formula; space group; functional; result
antiperovskite Fe3SnN; Pm-3m; r2SCAN meta-GGA; "average Bader volume per Fe atom 10.8 Å3; average Bader volume per Sn atom 18.6 Å3; average Bader volume per N atom 8.8 Å3"
Y4Se3S; Pm-3m; r2SCAN meta-GGA; compression modulus 88 GPa